r2SCAN run on Ge [No. 227], under (110)[1-10] shear, all other stress components relaxed finished: stored elastic energy under 21% shear deformation = 116.9 meV atom⁻¹, stored elastic energy under 24.5% shear deformation = 153.0 meV atom⁻¹, stored elastic energy under 28% shear deformation = 190.7 meV atom⁻¹, stored elastic energy under 31.5% shear deformation = 229.8 meV atom⁻¹, stored elastic energy under 35% shear deformation = 269.3 meV atom⁻¹, stored elastic energy under 38.5% shear deformation = 308.6 meV atom⁻¹
r2SCAN with spin–orbit coupling run on CaPdAl [No. 57], geometry optimized at the r²SCAN level, axis convention c < a < b finished: Sharvin conductance per unit area through the (111) plane = 0.339 ×10¹⁵ S/m²
HISS run on O interstitial near the amorphous Al₂O₃/amorphous InGaZnO₄ interface, 5.3 Å into the amorphous InGaZnO4 from interface 2, bonded to 1 Ga + 1 O + 1 Zn at charge +2, bonded to 1 Ga + 2 In at charge -2 (remark: one site in one model; not converged with the cell's size; its depth differs with its charge; the same calculation in HSE06 missed its lab check) finished: E(0/-2) − E_V, with E_V of amorphous InGaZnO₄ = 2.40 eV
r2SCAN run on w-GaN with 6.25% Si and 2.08% compensating vacancies on the cation sublattice, fully relaxed, single Ga₄₄Si₃N₄₈ SQS, single domain (remark: the same calculation in r2SCAN+rVV10 missed its lab check) finished: piezoelectric strain constant d33 = 2.5 pm/V, piezoelectric strain constant d31 = -1.3 pm/V, piezoelectric strain constant d15 = -3.0 pm/V, d33,f piezo coefficient of a clamped thin film (c-axis direction) = 1.92 pm/V
HSE06 on r2SCAN geometries run on amorphous In-Zn oxide (In:Zn = 5:1), O atom (bonded to 3 In and 1 Zn; 3.48 Å from the defect) at interstitial H (charge -1; as H on metal; nearest metals Zn at 1.6 Å, In at 1.9 Å, In at 2.9 Å, Zn at 3.1 Å and In at 3.5 Å) (remark: such values missed their lab check; a learned potential made the glass; usually not the lowest form at this charge) finished: ¹⁷O quadrupole coupling constant (C_Q) = -3.26 MHz
r2SCAN-D4/SMD//B3LYP-D4 with no outer waters and a literature proton hydration energy run on aqueous half-reaction [VO2Cl(H2O)3] + e⁻ ⇌ [VOCl(OH)2(H2O)]⁻ + H2O (remark: the same calculation in ωB97M-V/SMD missed its lab check; the method's mean absolute error on like measurements is 0.26 V) finished: E°_red (vs. SHE) = 0.27 V
transition-state theory on HSE06-D3(BJ)//r2SCAN+rVV10 run on amorphous Si3N4 with 4.3 NH2 and 4.3 NH per nm², reaction [C4H11N]* + HfCl4 → [C4H11N]·HfCl4 at a full inhibitor layer of butylamine (bound by BuNH2 → C4H11N*; 1.7 per nm²), less one molecule per cell,, 1.16 nm² cell, gas at 10 Pa (remark: not checked against measurements; its edge-sharing tetrahedra may be unusually reactive; one patch of a glass that a learned potential made; the reference layer relaxed to a lower form; the slab has a lower form; with estimated vibrations) finished: log10(net TOF / s⁻¹) at 150 °C, without competing reactions = -23.5, log10(net TOF / s⁻¹) at 250 °C, without competing reactions = -15.0, log10(net TOF / s⁻¹) at 350 °C, without competing reactions = -9.2
PBEsol run on TaN [No. 225], random distribution of Al on the Ta sublattice, 6% of Ta sites, equivalent to 2.9 per 100 total lattice sites (remark: the perfect host distorts too) finished: smallest nearest-neighbour separation between aluminum atoms = 2.94 Å, shortest Al–Ta distance = 3.00 Å, shortest Al–N distance = 1.94 Å, smallest nearest-neighbour separation between tantalum atoms = 2.74 Å, shortest Ta–N distance = 2.08 Å, smallest nearest-neighbour separation between nitrogen atoms = 2.70 Å